Mg3Zn5O8 in Pm, Pm order with 42% unlike pairs | RPBE (remark: doubtful: it includes the strain energy of another functional's geometry) | total energy with respect to the Pm configuration with 46% unlike-atom pairs: 0.807 meV atom⁻¹
ordered Mg0.5Cd0.5CuO2 in Pm, Pm ordering, 62% unlike pairs | WC (remark: doubtful: it includes the strain energy of another functional's geometry) | total energy with respect to the Pm configuration with 46% unlike-atom pairs: 2.727 meV atom⁻¹
ordered CdS0.5Te0.25Se0.25 in Pmm2, Pm ordering, 62% unlike pairs | GGA-PBEsol | total energy with respect to the Pm configuration with 46% unlike-atom pairs: 5.188 meV atom⁻¹
ordered InP0.375As0.625 in Pm, Pm ordering, 33% unlike pairs | GFN1-xTB (tight binding) | total energy with respect to the Pm configuration with 46% unlike-atom pairs: 2.612 meV atom⁻¹
ordered CdSe0.375Te0.625 in Pm, Pm ordering, 33% unlike pairs | MACE-MPA-0 (machine-learned potential) | total energy with respect to the Pm configuration with 46% unlike-atom pairs: 0.526 meV atom⁻¹
ordered AlAs0.25P0.25Sb0.5 in Fmm2 | LDA (remark: doubtful: it includes the strain energy of another functional's geometry) | total energy with respect to the Pm configuration with 46% unlike-atom pairs: -0.984 meV atom⁻¹